Computed values

Crystal & Symmetry & System & Method & Remark & Result \\
\hline
ordered Nb0.5Ta0.5N & P-6m2 & - & PBE & - & density of states within about 0.4 eV of the Fermi level 0.190 states/eV per atom \\
Bi5Sb3Se12 & Pm & - & PW91 & doubtful: it includes the strain energy of another functional's geometry & formation energy -0.3 eV per atom \\
O6SnSr2Zr & I4/m & +1.6% [001] uniaxial strain & LDA & - & theoretical smallest direct gap 3.964 eV \\
Ca3Cd8 & Im-3m & - & MACE-MPA-0 (machine-learned potential) & - & shear modulus (Hill average) 15.71 GPa; Young's modulus (Hill average) 41.39 GPa; elastic constant C11 50.27 GPa; elastic constant C12 31.62 GPa; elastic constant C44 22.28 GPa; Poisson's ratio (Hill average) 0.318 \\
PdSe & F-43m & - & PBEsol & - & formation energy -0.1 eV per atom \\
AgAu3Pd2 & C2/m & - & r2SCAN & - & density of states within about 0.2 eV of the Fermi level 0.314 states/eV per atom \\
AuInSi & I4mm & fixed CuInSi cell & rev-vdW-DF2 & - & density of states within about 0.2 eV of the Fermi level 0.376 states/eV per atom; mean Fermi velocity 11.13 10⁵ m/s \\
α-GaO4P & P3_121 & +1.5% (0001) biaxial strain & PBE & doubtful: the differences between the cells may be largely numerical noise or rounding & hole mass (harmonic mean over directions) 5.629 m_e \\
ordered SnS0.25Se1.25Te0.5 & P3m1 & +1% (0001) biaxial strain & PBE+D3(BJ) & doubtful & energy relative to the unstrained cell 1.281 meV/atom \\
ZrNbN2 & P-6m2 & +1.5% uniaxial strain along [11-20] & PBE & - & volume 11 Å³ per atom \\
GaNbS4 & P2/m & -0.5% (100) biaxial strain & PBE+D3(BJ) & - & longest distance from Ga to its first shell of neighbours 2.639 Å; strain normal to the (100) plane 0.255 % \\
MnSe & P6_3/mmc & +1.5% (10-10) biaxial strain & PBEsol & - & lowest optical phonon at the zone centre (negative if imaginary) 88.69 cm⁻¹ \\
ordered AlP0.75As0.25 & P-4m2 & +1.5% (001) biaxial strain & PBE & - & lattice constant a 3.993 Å; lattice constant c 10.95 Å; density 2.624 g/cm³; mean distance to the nearest neighbour 2.413 Å; shortest distance from As to its first shell of neighbours 2.466 Å; longest distance from As to its first shell of neighbours 2.466 Å \\
WS3 & P6/mmm & - & r2SCAN & - & density 4.214 g/cm³; mean distance to the nearest neighbour 2.335 Å; lattice constant a 9.059 Å; lattice constant c 4.657 Å; mean distance from the S site to its 2 nearest neighbours 2.337 Å \\
Ti4AlGeC2 & P-6m2 & - & PET-OMat-S (machine-learned potential) & - & elastic constant C44 110.3 GPa \\
CaClNSr & R3m & biaxially strained by +3.6% in the (0001) plane, cell otherwise fixed & PBE & - & energy relative to the unstrained cell 22.03 meV/atom; mean in-plane stress, positive in tension 4.271 GPa \\